the gas-phase reaction Ru(cyclo[CHCHCHCHN])(EtCp) + C6H5OH → Ru(OC6H5)(cyclo[CHCHCHCHN]) + EtCpH (second reactant: a molecular model of a phenolic hydroxyl; surface modeled: an oxidised carbon mask, or a resist; EtCpH: 1-ethylcyclopentadiene) was studied in ωB97X-D3(BJ) (remark: the new group bends back onto the metal, which a surface may not allow), where its new Ru–O bond length in the first product equals 2.01 Å, its MBO of the newly formed Ru–O bond in product 1 equals 0.62 and its Hirshfeld partial charge on the Ru atom of the first product equals 0.35 e.